Na₃AgIn₂ (#227), Mg substituting for Ag, 1/4 substitution by DFT-PBEsol -> substitution energy 0.09 eV
TaW2Mo (Cmm2) by PET-OMAD-S (machine-learned potential) -> lowest optical phonon at the zone centre (negative if imaginary) 88.16 cm⁻¹
Y₂InCu (#123) by rVV10 -> bulk modulus 65 GPa
AlCu (#166), neutral Al antisite on the Cu site, 32-atom simulation cell, Cu-rich chemical potentials by PET-OMat-S (machine-learned potential) -> defect formation energy 0.58 eV
(112̄0)-oriented CSi₃ surface (#160), thickness t = 6.8 Å by PBE+D3 -> work function 4.75 eV
(112̄0)-oriented ScAlN₂ surface (#166), thickness t = 9.1 Å by optB88-vdW (remark: doubtful: it includes the strain energy of another functional's geometry) -> surface energy 2.89 J/m²
(100)-oriented ThAgPO surface (#129), thickness t = 4.0 Å by DFT-PBEsol -> electron affinity 3.86 eV
In₃Al₂Sb₅ (#44) by DFT-PBE -> volume 33.8 Å³ per atom
NiAl, (110) film, about 8 Å thick, with Ga for the outermost Al by vdW-DF -> density of states within about 0.2 eV of the Fermi level 0.527 states/eV per atom
Al₂In₂AsSb₃ (#38) by DFT (LDA) (remark: doubtful) -> elastic Debye temperature 237.4 K
Ge4STeSe2 (Pm) by DFT-HSE06 -> computed widest gap near the Fermi level 1.162 eV, computed gap between filled and empty levels 1.162 eV
(001)-oriented GaBi surface (#129), thickness t = 4.7 Å by DFT-PBEsol -> work function 4.75 eV
Al₅InP₆ (#8) by DFT-PBE (remark: doubtful: it includes the strain energy of another functional's geometry) -> energy of formation -0.55 eV per atom
Pd₂SiGe (#4) by DFT-PBE -> mean distance from Si to its 13 nearest neighbours 2.871 Å, mean distance from Ge to its 13 nearest neighbours 2.946 Å
PbSb₂O₃S₃ (#8) by DFT-PBEsol -> volume 18.8 Å³ per atom
A15 Mo₃Al, neutral Al antisite on the Mo site, 32-atom simulation cell by DFT-PBEsol -> density of states within about 0.4 eV of the Fermi level 0.492 states/eV per atom
Fe₂HfO₄ (#227) by DFT-PBE -> density of states within about 0.4 eV of the Fermi level 0.563 states/eV per atom, spin polarisation near the Fermi level -99.89 %, largest spin moment on one atom 3.518 μB
ZnSiN₂ (#14) by DFT-r2SCAN -> static permittivity 9.0
(112̄0)-oriented CdHgSSe surface (#156), thickness t = 4.3 Å by DFT-PBE -> electron affinity 3.99 eV
InMo₃ (#225) by DFT-PBE -> bulk modulus 202 GPa
(101̄0)-oriented ZrTi surface (#164), thickness t = 5.3 Å by optB86b-vdW -> work function 3.95 eV
moissanite-6H (SiC), P substituting for C (site 2 of 3), 1/24 substitution by DFT-PBEsol (remark: doubtful: it includes the strain energy of another functional's geometry) -> substitution energy 2.43 eV
NbMo2S3Se3 (P3m1), neutral S-on-Mo antisite (site 1 of 2), 36-atom cell, from the pure elements by DFT (LDA) (remark: doubtful: it includes the strain energy of another functional's geometry) -> defect formation energy 5.19 eV
HfSeS (#156), atomically thin sheet, thickness of 3 layers by PBE+D3(BJ) (remark: doubtful) -> electron affinity 5.03 eV
SiGe3O8 (P3m1) by DFT (LDA) -> volume 19.9 Å³ per atom
SrCaZrRuO₆ (#82) by DFT-PBEsol -> density 5.554 g/cm³, mean distance to the nearest neighbour 2.088 Å, lattice constant a 5.560 Å, lattice constant c 8.046 Å, mean distance from Sr to its 12 nearest neighbours 2.819 Å, mean distance from Ca to its 12 nearest neighbours 2.812 Å
Y₆Tl₂SiC (#225) by DFT-r2SCAN (remark: doubtful: it includes the strain energy of another functional's geometry) -> energy of mixing from Y3TlC and Y3TlSi in the Pm-3m structure 5.886 meV/atom
SrZrTe6 (Amm2), sheet, 1 layer by vdW-DF-C09 (remark: doubtful) -> work function 4.55 eV
NaSb3F10 (P63), neutral Cu interstitial, 28-atom cell by r2SCAN+D3(BJ)-ATM -> net spin moment of the cell 1 μB, largest spin moment on one atom 0.061 μB
Pt2Al3 (P-3m1), (10-10) surface, 14.6 Å film by PW91 (remark: doubtful: it includes the strain energy of another functional's geometry) -> surface energy 1.79 J/m²
LiFeP (P4/nmm), Mo substituting for Fe, 1 in 8 by MACE-MPA-0 (machine-learned potential) -> substitution energy 0.90 eV
GaAlB2N4 (P3m1) by optB88-vdW -> hole mass (harmonic mean over directions) 0.808 m_e